We ran LDA on PBEsol geometries on randomly placed Al atoms on Mo sites in Mo3Al in Pm-3n, no. 223 (4% of Mo sites, equivalent to 3.1 per 100 total lattice sites) and found that its density of states at the Fermi level is 0.45 states/(eV atom).
When randomly placed Al vacancies in Al6Re in Cmcm, no. 63 (7% of Al sites, equivalent to 6.1 per 100 total lattice sites) is calculated with PBEsol (remark: the perfect host distorts too; many defects may have changed form on relaxing; not fully relaxed), the density of states at the Fermi level is 0.36 states/(eV atom).
When randomly placed Al atoms on Co sites in CoAl in Pm-3m (2.8 per 100 lattice sites, or 6% of the Co sites) is calculated with LDA on PBEsol geometries, the density of states at the Fermi level is 0.53 states/(eV atom).
When randomly placed Pt atoms on Al sites in Pt2Al3 in P-3m1, no. 164 (10% of Al sites, equivalent to 6.0 per 100 total lattice sites) is calculated with PBEsol, the density of states at the Fermi level is 0.29 states/(eV atom).
We ran PBEsol on amorphous Co35Al65 (melt-quenched) (remark: a learned potential made the glass) and found that its density of states at the Fermi level is 0.50 states/(eV atom).
When a free-standing 0.46 nm diameter [110] nanowire of PtAl in P213, no. 198 (Al4Pt4 per period, 8 atoms in total) is calculated with PBEsol on rescaled r2SCAN geometries (remark: partly reconstructed from the ideal cut), the density of states at the Fermi level (broadened, with the Fermi level inside its gap) is 0.0126 states/(eV atom).
When randomly placed Ge atoms on Si sites in NiSi2 in Fm-3m, no. 225 (18% of Si sites, equivalent to 12.1 per 100 total lattice sites) is calculated with PBEsol, the density of states at the Fermi level is 0.32 states/(eV atom).
When randomly placed N vacancies in W2N in I41/amd, no. 141 (19% of N sites, equivalent to 6.2 per 100 total lattice sites) is calculated with r2SCAN on PBEsol geometries, the density of states at the Fermi level is 0.45 states/(eV atom).
When a free-standing 1.2 nm diameter [110] nanowire of RhAl in Pm-3m (36 atoms per repeat, as Al18Rh18) is calculated with RPBE on rescaled r2SCAN geometries (remark: a slightly lower magnetic state may exist), the density of states at the Fermi level is 0.684 states/(eV atom).
We ran PBEsol on randomly placed Al atoms on Ta sites in Ta in Im-3m, no. 229 (defect-to-lattice-site ratio 12.0:100) and found that its density of states at the Fermi level is 1.0 states/(eV atom).
When randomly placed interstitial C atoms in RuAl in Pm-3m (11.8 per 100 lattice sites) is calculated with LDA on PBEsol geometries, the density of states at the Fermi level is 0.33 states/(eV atom).
When a free-standing 1.33 nm thick (100) film of Rh in Fm-3m, no. 225 (7-atomic-layer-thick film) is calculated with RPBE on rescaled r2SCAN geometries, the density of states at the Fermi level is 1.45 states/(eV atom).
We ran RPBE on rescaled r2SCAN geometries on a free-standing 0.57 nm diameter [111] nanowire of IrAl in Pm-3m, no. 221 (Al5Ir5 per period, 10 atoms in total) and found that its density of states at the Fermi level (broadened, with the Fermi level inside its gap) is 0.442 states/(eV atom).
We ran r2SCAN on PBEsol geometries on randomly placed Si vacancies in HfSi in Pnma, no. 62 (12% of Si sites, equivalent to 6.2 per 100 total lattice sites) and found that its density of states at the Fermi level is 0.48 states/(eV atom).
We ran r2SCAN on a free-standing 0.43 nm thick (0001) film of Os in P63/mmc, no. 194 (2-atomic-layer-thick film) and found that its density of states at the Fermi level is 1.04 states/(eV atom).
When a free-standing 0.61 nm diameter [100] nanowire of NbP in I41md, no. 109 (Nb3P3 per period, 6 atoms in total) is calculated with RPBE on rescaled r2SCAN geometries, the density of states at the Fermi level is 0.692 states/(eV atom).
We ran RPBE on rescaled r2SCAN geometries on a free-standing 0.32 nm thick (001) film of RhSi in Pnma, no. 62 (4-atomic-layer slab, Si-terminated on both sides, unrelaxed spacing of 0.93 Å to the subsurface Rh layer) (remark: the relaxation wasn't fully converged; functionals differ widely on its moments) and found that its density of states at the Fermi level is 1.18 states/(eV atom).
When antisite disorder in CuAl2 in I4/mcm, no. 140 (LRO parameter 0.89, ordered = 1, random = 0) is calculated with PBEsol, the density of states at the Fermi level is 0.33 states/(eV atom) and the energy above the perfect crystal is 0.032 eV/atom.
We ran PBEsol on randomly placed Al vacancies in Al2Ti in Cmmm (6.2 per 100 lattice sites, or 9% of the Al sites) and found that its density of states at the Fermi level is 0.65 states/(eV atom).
We ran r2SCAN on a free-standing 0.62 nm diameter [100] nanowire of TaAs in I41md, no. 109 (Ta3As3 per period, 6 atoms in total) and found that its density of states at the Fermi level is 0.710 states/(eV atom).
When a free-standing 0.81 nm diameter [010] nanowire of TiSi2 in Fddd (with a the shortest axis and c the longest, 30 atoms per repeat, as Ti10Si20) is calculated with PBEsol on rescaled r2SCAN geometries (remark: partly reconstructed from the ideal cut; functionals differ widely on its moments), the density of states at the Fermi level is 0.542 states/(eV atom).
We ran r2SCAN on PBEsol geometries on randomly placed interstitial C atoms in WSi2 in I4/mmm, no. 139 (defect-to-lattice-site ratio 5.8:100) (remark: the interstitials may not be on their most stable site) and found that its density of states at the Fermi level is 0.13 states/(eV atom).
We ran PBEsol + non-self-consistent spin-orbit coupling on rescaled r2SCAN geometries on a free-standing 0.86 nm diameter [010] nanowire of PtSi in Pnma, no. 62 (Pt7Si7 per period, 14 atoms in total) (remark: partly reconstructed from the ideal cut) and found that its density of states at the Fermi level is 0.346 states/(eV atom).
When a free-standing 0.84 nm diameter [2-1-10] nanowire of NbSi2 in P6222, no. 180 (Nb6Si12 per period, 18 atoms in total) is calculated with PBEsol + non-self-consistent spin-orbit coupling on rescaled r2SCAN geometries (remark: partly reconstructed from the ideal cut), the density of states at the Fermi level is 0.387 states/(eV atom).